At the rMS-RPBEl level, Mg2SiGeSe6 (space group R3) shows a formation energy of -0.50 eV/atom.